Within r2SCAN+rVV10, SnGe2F6 (space group C2/c) is found to have a Vzz at the Sn nucleus of -13.5 ×10²¹ V/m², an EFG asymmetry (Sn) of 0.78, a Vzz at the Ge nucleus of -19.3 ×10²¹ V/m², an EFG asymmetry (Ge) of 0.43, a magnitude of e²qQ/h at the Ge site of 91.4 MHz and a highest Ge NQR frequency of 15.0 MHz. CsCaNpCl6 (space group P-31c) was studied in r2SCAN+U, where its Vzz at the Cs nucleus equals -2.21 ×10²¹ V/m², its EFG asymmetry (Cs) equals 0.00, its magnitude of e²qQ/h at the Cs site equals 0.184 MHz, its highest Cs NQR frequency equals 0.039 MHz, its Vzz at the Ca nucleus equals 0.27 ×10²¹ V/m² and its EFG asymmetry (Ca) equals 0.00. Within r²SCAN, Na2(OH)Cl (space group P2_1/m) is found to have a Vzz at the O nucleus of 13.7 ×10²¹ V/m², an EFG asymmetry (O) of 0.00, a magnitude of e²qQ/h at the O site of 8.48 MHz, a highest O NQR frequency of 2.54 MHz, a Vzz at the H nucleus of 4.53 ×10²¹ V/m² and an EFG asymmetry (H) of 0.00. Within r²SCAN, AgZn3Ga (space group Cmcm) is found to have a Vzz at the Ag nucleus of 1.09 ×10²¹ V/m², an EFG asymmetry (Ag) of 0.01, a Vzz at the Ga nucleus of 6.37 ×10²¹ V/m², an EFG asymmetry (Ga) of 0.18, a magnitude of e²qQ/h at the Ga site of 26.4 MHz and a highest Ga NQR frequency of 13.2 MHz. Within r2SCAN+rVV10, C40H26Br2 (space group C2) is found to have a Vzz at the Br nucleus of 73.6 ×10²¹ V/m², an EFG asymmetry (Br) of 0.09, a magnitude of e²qQ/h at the Br site of 549 MHz and a highest Br NQR frequency of 275 MHz. Within r²SCAN, Zr6Bi2Te (space group Amm2) is found to have a Vzz at the Bi nucleus of -4.82 ×10²¹ V/m², an EFG asymmetry (Bi) of 0.40, a magnitude of e²qQ/h at the Bi site of 49.2 MHz, a highest Bi NQR frequency of 8.09 MHz, a Vzz at the Te nucleus of -7.12 ×10²¹ V/m² and an EFG asymmetry (Te) of 0.30. ThIr2 (space group Fd-3m) was studied in r²SCAN, where its Vzz at the Th nucleus equals 0.00 ×10²¹ V/m². LaAgSnTe3 (space group P2_1/m) was studied in r2SCAN+rVV10, where its Vzz at the Ag nucleus equals 1.98 ×10²¹ V/m², its EFG asymmetry (Ag) equals 0.27, its Vzz at the La nucleus equals -5.11 ×10²¹ V/m², its EFG asymmetry (La) equals 0.58, its magnitude of e²qQ/h at the La site equals 25.4 MHz and its highest La NQR frequency equals 5.26 MHz. Within r²SCAN, CaRh2GeSi (space group I4mm) is found to have a Vzz at the Ge nucleus of 1.90 ×10²¹ V/m², an EFG asymmetry (Ge) of 0.00, a magnitude of e²qQ/h at the Ge site of 9.02 MHz, a highest Ge NQR frequency of 1.50 MHz, a Vzz at the Si nucleus of 2.16 ×10²¹ V/m² and an EFG asymmetry (Si) of 0.00. Sr3Zn3Al (space group C2/m) was studied in r²SCAN, where its Vzz at the Al nucleus equals 1.32 ×10²¹ V/m², its EFG asymmetry (Al) equals 0.15, its magnitude of e²qQ/h at the Al site equals 4.68 MHz and its highest Al NQR frequency equals 1.40 MHz. ZnMnSnS4 (space group Imma) was studied in r²SCAN, where its Vzz at the Zn nucleus equals -3.01 ×10²¹ V/m², its EFG asymmetry (Zn) equals 0.62, its magnitude of e²qQ/h at the Zn site equals 8.89 MHz, its highest Zn NQR frequency equals 2.50 MHz, its Vzz at the Mn nucleus equals 1.26 ×10²¹ V/m² and its EFG asymmetry (Mn) equals 0.62. Within r²SCAN, Ti4CrGa3 (space group I4/mmm) is found to have a Vzz at the Ti nucleus of -2.96 ×10²¹ V/m², an EFG asymmetry (Ti) of 0.55, a magnitude of e²qQ/h at the Ti site of 17.7 MHz, a highest Ti NQR frequency of 3.67 MHz, a Vzz at the Cr nucleus of 0.84 ×10²¹ V/m² and an EFG asymmetry (Cr) of 0.00.